* Sr4Te3 (strontium telluride) (space group R-3m), -2.4% uniaxial strain along [1-100]: DFT (PBEsol) energy difference ΔE with respect to the unstrained lattice 2.522 meV/atom, stress along the uniaxial loading direction (positive for tension) -0.837 GPa